Calculated properties

CaAuGa (Pnma), under +1.8% shear between [001] and [100] by r2SCAN meta-GGA => density of states within about 0.4 eV of the Fermi level 0.454 states/eV per atom, energy relative to the unstrained cell 0.524 meV/atom, shear stress 0.416 GPa
CoAl6Ge2 (P-6), -3% uniaxial strain along [11-20] by MACE-MPA-0 (machine-learned potential) => volume 16.5 Å³/atom
C12H12As2S2 (P-1), at 3 GPa by r²SCAN+D3(BJ) => volume 9.9 Å³/atom
Li2GaMnSe4 (P2/m), ferromagnetic (010) planes stacked antiferromagnetically by DFT (PBEsol) => net magnetic moment 0.00 μB/atom
TiPt2Ni (I4/mmm) by DFT (PBEsol) => volume 13.7 Å³/atom
TiRuSi (Pnma), uniaxial strain ε = +2% along [010] by r2SCAN meta-GGA (remark: doubtful: the average over energy may be far from the value at the Fermi level itself, and can even change the other way) => density of states within about 0.4 eV of the Fermi level 0.424 states/eV per atom
Hf2TiSi2 (C2/m) by PET-OMat-S (machine-learned potential) => formation energy -0.69 eV/atom
SiH3Cl (Cmc21), at 1 GPa by DD-RSH-CAM => calculated smallest direct gap 8.818 eV
Zn2SbMn3O8 (R-3m) by DFT (PBEsol) (remark: not the ground state) => formation energy -1.45 eV/atom
Tl2NbO3F (I4mm) by SevenNet-0 (machine-learned potential) => formation energy -1.99 eV/atom
ZnSn2Se3 (I4/mmm) by DFT (PBEsol) => lowest optical phonon at the zone centre (negative if imaginary) -97.11 cm⁻¹, reflectance at 589 nm 57.92 %, refractive index at 589 nm 4.718, extinction coefficient at 589 nm 3.486, refractive index at 193 nm 1.362, extinction coefficient at 193 nm 1.936
CaZn3In (I4mm), ε_biax = +2% in the (100) plane by r2SCAN meta-GGA => lattice constant a 4.285 Å, lattice constant c 11.48 Å, density 5.536 g/cm³, mean distance to the nearest neighbour 2.698 Å, shortest distance from Zn to its first shell of neighbours 2.534 Å, longest distance from Zn to its first shell of neighbours 3.092 Å
Sr2CoPd3Ge4 (P-4m2) by DFT-LDA => density of states within about 0.2 eV of the Fermi level 0.582 states/eV per atom, spin polarisation near the Fermi level -5.12 %, largest spin moment on one atom 0.628 μB
Cd5Hg2STe6 (Cm) by GW (G0W0 from r²SCAN) => calculated smallest direct gap 0.960 eV
Ba3V2O6 (I4/mmm) by r2SCAN meta-GGA => density 6.008 g/cm³, mean distance to the nearest neighbour 2.177 Å, lattice constant a 3.953 Å, lattice constant c 21.57 Å, mean distance from the V site to its 5 nearest neighbours 1.979 Å
Cd2LuSbO6 (C2/m) by mBJ (remark: doubtful) => hole mass (harmonic mean over directions) 2.774 m_e